DFT-HSE06 predicts that fergusonite LuNbO4 (C2/c) has a shortest distance from O to its first shell of neighbours of 1.842 Å and a longest distance from O to its first shell of neighbours of 1.912 Å.

DFT-r2SCAN gives MgHgO2 (R-3m) (-1.2% uniaxial strain parallel to [0001]) (remark: doubtful: two programs disagree under PBEsol) a shortest distance from O to its first shell of neighbours of 1.985 Å.